Computed values

1. orthorhombic HfK2SeS2 [Cmcm]: r2SCAN+rVV10 K 3p PDOS per atom integrated over occupied states 6.0, occupied K 3p band center relative to the valence band maximum -13.49 eV, Hf 5d PDOS per atom integrated over occupied states 2.7, Se 4p PDOS per atom integrated over occupied states 4.9, occupied Se 4p band center relative to the valence band maximum -1.28 eV, S 3p PDOS per atom integrated over occupied states 4.9
2. tetragonal potassium cobalt neptunium oxide (K2CoNpO6) [I4/mmm]: r2SCAN+U formation energy from the elements -2.06 eV/atom
3. Au7Zn2Ga [C2/c]: DFT-r2SCAN electric field gradient Vzz at Zn 1.95 ×10²¹ V/m², η of the EFG at Zn 0.70, Zn NQCC (absolute value) 5.75 MHz, highest Zn NQR frequency 1.60 MHz, electric field gradient Vzz at Ga 3.62 ×10²¹ V/m², η of the EFG at Ga 0.77
4. tetragonal Sr-Pt-Zn compound SrPt4Zn8 [I4/mmm]: DFT-r2SCAN shear modulus G 44.2 GPa, elastic modulus 118 GPa, Poisson's ratio ν 0.34, mass per unit volume 10.9 g cm⁻³, bulk modulus of elasticity 120 GPa, universal elastic anisotropy index 1.3